DFT results

1. Cs2ThBr5I (I4mm, No. 107), neutral V_Br defect (3-fold site), 36-atom host supercell, chemical potentials taken from the elemental phases: DFT (r2SCAN) formation enthalpy 4.1 eV
2. Nb5Mo (Cmmm, No. 65): v2-sregTM calculated VBM–CBM gap 0.0 eV
3. FrAg2CuS2 (C2/m, No. 12): DFT (r2SCAN) CBM effective mass 0.48 m_e
4. Cu5P2 (Ibam), (010) surface, 11.1 Å film: r²SCAN+D3(BJ)-ATM specific surface energy 1.2 J m-2
5. Pt2Si3 (P6_3/mmc, No. 194), Re_Pt defect, with 6.25% rhenium: DFT (r2SCAN) lattice parameter a 3.896 Å, lattice parameter c 12.09 Å, mean dopant-site bond length (CN = 8) 2.506 Å, lattice volume change on a per-atom basis -0.061 %
6. Ti2IrNiCu2Al2 (P-4m2), neutral Ni-on-Cu antisite (site 2 of 2), 32-atom cell: DFT-PBEsol density of states within about 0.4 eV of the Fermi energy 0.591 states/eV per atom
7. Ni4CuAg2 (Cmcm, No. 63): DFT (r2SCAN) net magnetization 0.4 Bohr magnetons per atom
8. HgZnS2, (11-20) film, about 8 Å thick (on the ordered crystal's own axes), with Se for the outermost S: hybrid DFT (HSE06) E_vac − E_CBM 4.0 eV
9. SrRh6Sn3As (P-6m2, No. 187), neutral V_Rh defect (11-fold site), 33-atom host supercell, chemical potentials taken from the elemental phases: DFT (r2SCAN) formation enthalpy 1.4 eV
10. LaBrI2 (P21/m): hybrid DFT (HSE06) shortest interatomic distance d_min 3.087 Å
11. Ti2InN (P63/mmc): rMS-RPBEl density of states within about 0.4 eV of the Fermi energy 0.509 states/eV per atom
12. Rb2PBr5 (I4mm, No. 107): WC harmonic average of the effective mass of holes over crystal directions 1.776 m_e
13. TiPtO4 (I4_1md, No. 109), F_O defect (next to 2 Pt and 1 Ti), sublattice concentration 1/24: DFT (r2SCAN) calculated maximum gap around the Fermi energy 0.859 eV, calculated occupied-unoccupied gap 0.000 eV
14. CaIrO3 (Cmcm), Fe substituting for Ir, 1 in 6: HSE12s net magnetic moment of the simulation cell (spin only) 1 μ_B, maximum local spin moment 4.237 μ_B
15. Sr2Mn3As2O2(100) (I4/mmm, No. 139), 7.8 Å slab: hybrid DFT (HSE06) density of states within about 0.2 eV of the Fermi energy 0.217 states/eV per atom, spin polarization P close to the Fermi level 25.52 %, maximum local spin moment 4.126 μ_B
16. Mn2IrCo2NiGa2 (P-4m2, No. 115), Fe_Ni defect, sublattice concentration 1/4: DFT-PBEsol density of states within about 0.4 eV of the Fermi energy 0.601 states/eV per atom, spin polarization P close to the Fermi level 44.41 %, net magnetic moment of the simulation cell (spin only) 34.01 μ_B, maximum local spin moment 3.040 μ_B
17. Al4N3P(11-20) (P3m1, No. 156), 8.2 Å slab: DFT-PBEsol E_vac − E_CBM 3.6 eV
18. HfTiGe(001) (I4/mmm, No. 139), 22.1 Å slab: optPBE-vdW vacuum work function 3.6 eV
19. BaTeI (C2/m, No. 12): hybrid DFT (HSE06) calculated maximum gap around the Fermi energy 1.763 eV, calculated occupied-unoccupied gap 1.763 eV
20. Sc3Ir3Ge2Si (P31m), neutral Ge vacancy, 27-atom cell: hybrid DFT (HSE06) density of states within about 0.4 eV of the Fermi energy 0.358 states/eV per atom
21. NbSe2Cl2 (P-1, No. 2), two-dimensional crystal, 2 ML: HSE06+D3 calculated VBM–CBM gap 2.1 eV
22. BaFeNiP2 (Imm2, No. 44), Cs_Ba defect, sublattice concentration 1/6: DFT (r2SCAN) substitutional energy 1.9 eV
23. MgB7 (C2/m, No. 12), Sr_Mg defect (2-fold site), sublattice concentration 1/8: DFT (r2SCAN) substitutional energy -1.0 eV
24. δ′-SrSiO3, Se_O defect (site 3 of 6), sublattice concentration 1/24: vdW-DF-cx (remark: doubtful: it includes the strain energy of another functional's geometry) substitutional energy 5.4 eV
25. CoNi3Cu3 (R3m, No. 160): EAM (force field) (remark: without LO-TO splitting) highest Γ-point phonon frequency 308 cm^-1
26. Ba2Ti5O9 (P4/mmm, No. 123), neutral V_Ti defect (6-fold site), 32-site supercell: hybrid DFT (HSE06) density of states within about 0.4 eV of the Fermi energy 0.175 states/eV per atom
27. Li4Ca2MgSi2N6 (C2/m, No. 12), In_Si defect, sublattice concentration 1/4: hybrid DFT (HSE06) calculated maximum gap around the Fermi energy 3.421 eV, calculated occupied-unoccupied gap 0.233 eV, net magnetic moment of the simulation cell (spin only) 1 μ_B, maximum local spin moment 0.285 μ_B
28. V2CrB6 (P6/mmm), (10-10) surface, 8.9 Å film: DFT-PBEsol vacuum work function 5.3 eV
29. Sn2S3Te, Bi substituting for Sn (next to 4 S and 2 Te) in a sheet, 1 in 12: r²SCAN+D3(BJ) vacuum work function 6.1 eV
30. Ba2MgF6(100) (I4/mmm, No. 139), 8.0 Å slab: HSE12s+SOC VBM depth below vacuum 9.3 eV
31. Pd2Au2AgCu2 (C2/m, No. 12): PET-OMat-S (machine-learned potential) Hill-averaged shear modulus GH 32.04 GPa, Young's modulus E in the Hill approximation 89.14 GPa, ν_VRH 0.391, speed of sound (longitudinal, polycrystalline) 3.723 km/s, speed of sound (shear waves, polycrystal) 1.573 km/s, θD^el 212.7 K
32. LiNbO3-type ZnGeO3, Ga_Zn defect, sublattice concentration 1/8: DFT (r2SCAN) lattice parameter a 5.029 Å, lattice parameter c 13.24 Å, mean dopant-site bond length (CN = 3) 1.942 Å, lattice volume change on a per-atom basis 1.982 %